{"compound": "amorphous In-Ga-Zn oxide (In:Ga:Zn = 1:3:6)", "system": "In atom (bonded to 6 O at 2.08 to 2.31 Å), defect-free, quenched sample 2", "method": "HSE06 on r2SCAN geometries", "remark": "such values missed their lab check, which had only other elements; a learned potential made the glass", "quadrupole coupling C_Q of ¹¹⁵In [MHz]": 180}
{"compound": "glassy In₂O₃", "system": "In atom (bonded to 5 O at 2.08 to 2.21 Å) (the 3rd highest in coupling of 3 such), pristine, quenched model 1", "method": "DFT (r2SCAN)", "remark": "such values missed their lab check, which had only other elements; a learned potential made the glass", "quadrupole coupling C_Q of ¹¹⁵In [MHz]": -189, "field-gradient asymmetry η": 0.62}
{"compound": "non-crystalline In–Ga–Zn oxide with [In]:[Ga]:[Zn] = 4:2:3", "system": "In atom (with a share of the trapped electrons; neighbours O at 2.13, 2.31, 2.35 and 2.35 Å; nearest metal Zn at 2.99 Å; 1.78 Å from the defect) at an O vacancy (charge 0; the missing O was bonded to 3 In and 1 Zn; nearest metals In at 1.8 Å, Zn at 1.8 Å, In at 2.5 Å, In at 3.1 Å and Zn at 3.6 Å)", "method": "LAK on r2SCAN geometries", "remark": "such values missed their lab check, which had only other elements; a learned potential made the glass; the sign means little, as η is near 1", "quadrupole coupling C_Q of ¹¹⁵In [MHz]": -272, "field-gradient asymmetry η": 0.91}
{"compound": "a-InGaZnO₄ (cooling rate 3 K/ps)", "system": "In atom (bonded to 6 O; 2.77 Å from the defect) at interstitial H (charge -1; as a hydroxyl; nearest metals Zn at 2.2 Å, In at 2.6 Å, Ga at 2.6 Å, In at 2.7 Å and In at 2.8 Å)", "method": "HSE06 on r2SCAN geometries", "remark": "such values missed their lab check, which had only other elements; a learned potential made the glass; metals trap two of the electrons, and in HSE06 such forms are almost never as stable as charge +1; includes a lasting rearrangement of the glass", "quadrupole coupling C_Q of ¹¹⁵In [MHz]": -145}